Q: What does r2SCAN+rVV10 give for iron replacing molybdenum in 3R-molybdenum disulfide in No. 160 (remark: this charge state isn't settled)?
A: The QTAIM charge of the Fe atom with the defect in the 0 charge state is 0.88 e.

Task: estimate the r2SCAN+rVV10 result for iron replacing antimony in alpha-antimony telluride.
Answer: QTAIM charge of the Fe atom with the defect in the 0 charge state 0.83 e and QTAIM charge of the Fe atom with the defect in the -1 charge state 0.76 e

Q: What does r2SCAN+rVV10 give for iron replacing aluminum in cubic aluminum antimonide?
A: The QTAIM charge of the Fe atom with the defect in the 0 charge state is 0.60 e, the QTAIM charge of the Fe atom with the defect in the -1 charge state is 0.53 e and the QTAIM charge of the Fe atom with the defect in the -2 charge state is 0.31 e.

Q: What does r²SCAN give for interstitial Fe in monoclinic ZrO2 in P21/c?
A: The QTAIM charge of the Fe atom with the defect in the +4 charge state is 1.77 e, the QTAIM charge of the Fe atom with the defect in the +3 charge state is 1.51 e, the QTAIM charge of the Fe atom with the defect in the 0 charge state is 0.68 e, the QTAIM charge of the Fe atom with the defect in the -1 charge state is 0.35 e and the QTAIM charge of the Fe atom with the defect in the -2 charge state is 0.05 e.